Task: estimate the DFT (PBEsol) result for CdK2Te2 (space group Ibam).
Answer: transverse elastic wave velocity in the polycrystal 1.266 km/s and Debye characteristic temperature from elastic data 126.6 K

Task: estimate the DFT (r2SCAN) result for Al4FeMn3 (space group P4/mmm) (remark: doubtful: it relaxed to a cell whose proportions differ from the given one's by over 8%).
Answer: transverse elastic wave velocity in the polycrystal 3.470 km/s and Debye characteristic temperature from elastic data 487.2 K

Task: estimate the PET-OMat-S (machine-learned potential) result for MnVFe10 (space group C2/m).
Answer: transverse elastic wave velocity in the polycrystal 3.233 km/s and Debye characteristic temperature from elastic data 474.8 K

Task: estimate the DFT (PBEsol) result for KAgCu2Br4 (space group I222).
Answer: transverse elastic wave velocity in the polycrystal 1.071 km/s and Debye characteristic temperature from elastic data 118.6 K

Q: What does DFT (r2SCAN) give for Zn2Sn2S3Se (space group Cm) (remark: doubtful: it relaxed to a cell whose proportions differ from the given one's by over 8%)?
A: The transverse elastic wave velocity in the polycrystal is 1.515 km/s and the Debye characteristic temperature from elastic data is 166.2 K.

Q: What does DFT (PBEsol) give for Sr3CaRh6Mg2 (space group R3m)?
A: The transverse elastic wave velocity in the polycrystal is 2.063 km/s and the Debye characteristic temperature from elastic data is 258.1 K.

Task: estimate the DFT (PBEsol) result for Al6PAs3Sb2 (space group P3m1).
Answer: transverse elastic wave velocity in the polycrystal 3.043 km/s and Debye characteristic temperature from elastic data 347.9 K

Task: estimate the PET-OMAD-S (machine-learned potential) result for Zn4Pd2LaCa3 (space group C2).
Answer: transverse elastic wave velocity in the polycrystal 1.992 km/s and Debye characteristic temperature from elastic data 239.0 K

Q: What does MACE-MPA-0 (machine-learned potential) give for Ni3FeMn4 (space group Fmm2)?
A: The transverse elastic wave velocity in the polycrystal is 3.042 km/s and the Debye characteristic temperature from elastic data is 450.7 K.

Task: estimate the MACE-MPA-0 (machine-learned potential) result for Pb4RbCs3I12 (space group Pm).
Answer: transverse elastic wave velocity in the polycrystal 0.987 km/s and Debye characteristic temperature from elastic data 90.19 K

Q: What does MACE-MPA-0 (machine-learned potential) give for Ca6Pd2SbAu3 (space group Immm)?
A: The transverse elastic wave velocity in the polycrystal is 1.826 km/s and the Debye characteristic temperature from elastic data is 209.4 K.

Task: estimate the N12 result for Ag2SrSe2 (space group I4/mmm).
Answer: transverse elastic wave velocity in the polycrystal 1.665 km/s and Debye characteristic temperature from elastic data 196.2 K

Q: What does PET-OMAD-S+D3(BJ) (machine-learned potential) give for ordered SrBr1.75Cl0.25 (space group Pm)?
A: The transverse elastic wave velocity in the polycrystal is 1.597 km/s and the Debye characteristic temperature from elastic data is 168.4 K.

Q: What does hybrid DFT (HSE06) give for AuNiPt8 (space group P4/m) (remark: doubtful)?
A: The transverse elastic wave velocity in the polycrystal is 1.941 km/s and the Debye characteristic temperature from elastic data is 262.5 K.

Q: What does PET-OMat-S (machine-learned potential) give for CuAgCdSnSTe3 (space group P1)?
A: The transverse elastic wave velocity in the polycrystal is 1.663 km/s and the Debye characteristic temperature from elastic data is 178.4 K.

Task: estimate the SevenNet-0 (machine-learned potential) result for ThCa2TeS3 (space group Amm2).
Answer: transverse elastic wave velocity in the polycrystal 2.011 km/s and Debye characteristic temperature from elastic data 216.6 K

Q: What does PET-OMat-S (machine-learned potential) give for Co5FeTe6 (space group R-3)?
A: The transverse elastic wave velocity in the polycrystal is 2.391 km/s and the Debye characteristic temperature from elastic data is 305.6 K.

Q: What does DFT (PBEsol) give for AgBSe2 (space group C2/c)?
A: The transverse elastic wave velocity in the polycrystal is 1.634 km/s and the Debye characteristic temperature from elastic data is 196.5 K.

Task: estimate the PET-MAD-S 1.6 (machine-learned potential) result for Cd3Zn2S2Te3 (space group Imm2).
Answer: transverse elastic wave velocity in the polycrystal 1.838 km/s and Debye characteristic temperature from elastic data 201.4 K

Task: estimate the SevenNet-0 (machine-learned potential) result for CaSrBa2Te4 (space group Cmmm).
Answer: transverse elastic wave velocity in the polycrystal 1.599 km/s and Debye characteristic temperature from elastic data 155.9 K

Task: estimate the DFT (PBEsol) result for Bi3Ga3Te4Se2 (space group P-1).
Answer: transverse elastic wave velocity in the polycrystal 1.924 km/s and Debye characteristic temperature from elastic data 208.5 K

Q: What does hybrid DFT (HSE06) give for In4PNSb2 (space group Amm2)?
A: The transverse elastic wave velocity in the polycrystal is 1.971 km/s and the Debye characteristic temperature from elastic data is 219.7 K.

Task: estimate the PET-OMAD-S (machine-learned potential) result for Mg2Cd2Se3S (space group Imm2).
Answer: transverse elastic wave velocity in the polycrystal 2.577 km/s and Debye characteristic temperature from elastic data 310.9 K

Task: estimate the DFT (PBEsol) result for Li2MgI4 (space group Cmmm).
Answer: transverse elastic wave velocity in the polycrystal 1.651 km/s and Debye characteristic temperature from elastic data 176.3 K

Q: What does DFT (PBEsol) give for Zn5MgSe6 (space group Pmm2)?
A: The transverse elastic wave velocity in the polycrystal is 2.261 km/s and the Debye characteristic temperature from elastic data is 265.2 K.

Task: estimate the PET-OMAD-S (machine-learned potential) result for CdMg3Ca2Sb4 (space group Cm).
Answer: transverse elastic wave velocity in the polycrystal 2.366 km/s and Debye characteristic temperature from elastic data 258.4 K

Task: estimate the DFT (PBEsol) result for GaAlAg2Se2Te2 (space group C2).
Answer: transverse elastic wave velocity in the polycrystal 1.766 km/s and Debye characteristic temperature from elastic data 197.3 K

Task: estimate the DFT (PBEsol) result for Fe4Cr (space group I4/mmm).
Answer: transverse elastic wave velocity in the polycrystal 3.513 km/s and Debye characteristic temperature from elastic data 526.1 K

Q: What does DFT (PBEsol) give for TiLi2O3 (space group Imm2)?
A: The transverse elastic wave velocity in the polycrystal is 4.929 km/s and the Debye characteristic temperature from elastic data is 792.0 K.

Task: estimate the hybrid DFT (HSE06) result for Pd4ZnSr (space group Cmmm).
Answer: transverse elastic wave velocity in the polycrystal 2.191 km/s and Debye characteristic temperature from elastic data 276.1 K

Task: estimate the PET-OMAD-S (machine-learned potential) result for Os4LuYSi4 (space group Cmmm).
Answer: transverse elastic wave velocity in the polycrystal 2.550 km/s and Debye characteristic temperature from elastic data 335.0 K

Task: estimate the DFT (PBEsol) result for BiAg5Ba2Se6 (space group C2/m).
Answer: transverse elastic wave velocity in the polycrystal 1.639 km/s and Debye characteristic temperature from elastic data 187.4 K